With transition-state theory on rev-vdW-DF2//r2SCAN+rVV10, we obtain for the reaction O-H* + Ru(dmpd)2 → O-Ru(dmpd)* + Hdmpd (Ru(dmpd)2 = bis(2,4-dimethylpentadienyl)ruthenium) at a full inhibitor layer of bis(dimethylamino)dimethylsilane (bound by SiMe2(NMe2)2 + H* → SiC4H12N* + C2H7N; 2.1 per nm²) on amorphous SiO2 with 4.1 OH per nm² (1.45 nm² cell, gas at 10 Pa) (remark: not checked against measurements; from a constrained structure, not a true saddle; one patch of a glass that a learned potential made; the slab has a lower form; with estimated vibrations) an Arrhenius activation energy E_a with the adsorbed state as initial state, T = 250 °C of 1.93 eV, a log10 of the rate constant from the adsorbed state in s⁻¹ at 250 °C of -5.1, a decadic logarithm of the reverse reaction rate constant, k in s⁻¹, at 250 °C of 10.2 and a lg of the reactive collision probability at the surface at 250 °C of -17.2.
Calculations on the reaction N-H* + AlCl3 → N-AlCl2* + HCl on amorphous Si3N4, surface groups: 4.3 NH2/nm² + 4.3 NH/nm² (10 Pa gas pressure, 1.16 nm² cell) with transition-state theory on rev-vdW-DF2//r2SCAN+rVV10 (remark: this method missed its lab check on sticking probabilities; its edge-sharing tetrahedra may be unusually reactive; one patch of a glass that a learned potential made; the slab has a lower form) yield an Arrhenius activation energy E_a with the adsorbed state as initial state, T = 250 °C of 1.01 eV, a log10 of the rate constant from the adsorbed state in s⁻¹ at 250 °C of 2.6 and a lg of the reactive collision probability at the surface at 250 °C of 0.0.
With transition-state theory on rev-vdW-DF2//r2SCAN+rVV10, we obtain for the reaction Hf(NEtMe)4 → C12H31HfN4* + H* (by C-H scission; Hf(NEtMe)4 = tetrakis(ethylmethylamido)hafnium) at a full inhibitor layer of butanethiol (bound by BuSH → C4H9* + S* + ½ H2; 2.7 per nm²), less one molecule per cell, on pristine W(110) (10 Pa gas pressure, 1.48 nm² cell) (remark: not checked against measurements; with estimated vibrations) an Arrhenius activation energy E_a with the adsorbed state as initial state, T = 250 °C of 0.25 eV, a log10 of the rate constant from the adsorbed state in s⁻¹ at 250 °C of 7.0 and a lg of the reactive collision probability at the surface at 250 °C of -4.4.
Calculations on the reaction O-H* + MoO2Cl2 → O-MoO2Cl* + HCl at a full inhibitor layer of butanoic acid (bound by nPrCOOH + OH* → C4H7O2* + H2O; 4.5 per nm²) on amorphous Al2O3 surface with an OH density of 7.2 nm⁻² (10 Pa gas pressure, 1.11 nm² cell) with transition-state theory on optB88-vdW//r2SCAN+rVV10 (remark: not checked against measurements; from a constrained structure, not a true saddle; one patch of a glass that a learned potential made; the constraint may raise the top; the slab has a lower form; the true top may be higher; with estimated vibrations) yield an Arrhenius activation energy E_a with the adsorbed state as initial state, T = 400 °C of 2.49 eV, a log10 of the rate constant from the adsorbed state in s⁻¹ at 400 °C of -6.2 and a lg of the reactive collision probability at the surface at 400 °C of -19.3.
Calculations on the reaction OH* + EtSH → SEt* + H2O (EtSH = ethanethiol) on amorphous HfO2 surface with an OH density of 6.7 nm⁻² (10 Pa gas pressure, 1.19 nm² cell) with transition-state theory on r2SCAN+rVV10 (remark: this method missed its lab check on sticking probabilities; an approximate top, which may be no true saddle; one patch of a glass that a learned potential made) yield an Arrhenius activation energy E_a with the adsorbed state as initial state, T = 250 °C of 0.29 eV, a base-10 logarithm of the Arrhenius A factor for reaction from the adsorbed precursor state in s⁻¹ at 250 °C of 12.2, a log10 of the rate constant from the adsorbed state in s⁻¹ at 250 °C of 9.4, a decadic logarithm of the reverse reaction rate constant, k in s⁻¹, at 250 °C of 11.2 and a lg of the reactive collision probability at the surface at 250 °C of -2.5.
With transition-state theory on rev-vdW-DF2//r2SCAN+rVV10, we obtain for the reaction Ru(cymene)(chd) → C16H21Ru* + H* (by C-H scission; Ru(cymene)(chd) = (1,3-cyclohexadiene)(p-cymene)ruthenium) at a full inhibitor layer of acetic acid (bound by AcOH → C2H3O2* + ½ H2; 7.6 per nm²), less one molecule per cell, on bare Ru(0001) (1.57 nm² cell, gas at 10 Pa) (remark: not checked against measurements; with estimated vibrations) an Arrhenius activation energy E_a with the adsorbed state as initial state, T = 250 °C of 1.55 eV, a log10 of the rate constant from the adsorbed state in s⁻¹ at 250 °C of -2.6, a decadic logarithm of the reverse reaction rate constant, k in s⁻¹, at 250 °C of 9.9 and a lg of the reactive collision probability at the surface at 250 °C of -18.0.